First-principles data

DFT (PBEsol) run on BiCu₂CeO₂Se₂ in P4mm finished: density = 8.253 g/cm³, avg. NN distance r_NN = 2.397 Å, unit-cell edge length a = 3.924 Å, c lattice constant = 8.705 Å, average distance from the Ce site to its 4 nearest neighbors = 2.335 Å
WC run on YCuAlGa in Cmc21 (remark: doubtful: it includes the strain energy of another functional's geometry) finished: ΔH_f = -0.51 eV atom⁻¹
MACE-MPA-0 (machine-learned potential) run on Bi₂CdS₄ in C2/m finished: average volume per atom = 25.5 A^3/atom
DFT (r2SCAN) run on MnVBaP₂ in C2 (remark: doubtful) finished: ΔH_f = -0.99 eV atom⁻¹
DFT (r2SCAN) run on Zr6O3N in R32, R32 order with 0% unlike pairs finished: density = 7.019 g/cm³, avg. NN distance r_NN = 2.255 Å, unit-cell edge length a = 5.633 Å, c lattice constant = 31.48 Å
HSE06+D3 run on CH₂As₄ in P1 finished: computed E_g^dir = 1.959 eV, harmonic average of the effective mass of holes over crystal directions = 0.990 m0
hybrid DFT (HSE06) run on Ge in P4₃2₁2, biaxial ε_∥ = -1.5%, (100) plane finished: onset of the high-absorption region (α ≥ 10/μm) = 1.646 eV, reflectance at 589 nm = 55.50 %, refractive index at a wavelength of 589 nm = 6.273, extinction coefficient k at 589 nm = 1.869, refractive index at a wavelength of 193 nm = 1.035, extinction coefficient k at 193 nm = 2.747 [measured: unstrained Ge (Fd-3m): refractive index = 4.1 (approximate)]
HSE06+BSE run on TiCaF₆ in Fm3̄m finished: E_b^exc of the direct-exciton ground state = 3.778 eV, lowest bright exciton energy = 4.447 eV, index of refraction n at a wavelength of 589 nm accounting for electron-hole attraction = 1.566
DFT (r2SCAN) run on BaIrPb in P4/nmm finished: average volume per atom = 29.6 A^3/atom
PET-OMat-S+D3(BJ) (machine-learned potential) run on InBiSe₂Te in R3̄m finished: C44 = 7.80 GPa, Hill-averaged Poisson ratio = 0.363
PET-MAD-S 1.6 (machine-learned potential) run on TiTa₂Ge₃C₆ in P3m1 (remark: without LO-TO splitting) finished: maximum zone-center phonon frequency (no LO-TO splitting) = 757 1/cm
PBEsol+DMFT run on CrFI2 in Immm finished: maximum long-time d-shell magnetic moment in the paramagnetic phase = 3.170 μB, largest instantaneous d-shell magnetic moment = 3.322 μB
DFT (r2SCAN) run on Zn₇Pt in Fm3̄m, biaxial ε_∥ = +1%, (110) plane (remark: doubtful: the k-mesh, or the interpolation on it, may be too coarse) finished: strain energy = 1.366 meV per atom, average in-plane stress (tensile positive) = 1.845 GPa
DFT (r2SCAN) run on FePdCo₄ in Cm finished: net magnetization = 1.74 Bohr magnetons per atom
hybrid DFT (HSE06) run on CsSrBi in P4/nmm, at 2 GPa finished: computed E_g = 1.63 eV
hybrid DFT (HSE06) run on Cu₅MgS₅Se in P3m1, +1.5% (0001) biaxial strain, out-of-plane dimension fixed finished: density of electronic states g(E) within roughly 0.4 eV on either side of the Fermi level = 0.533 states/eV per atom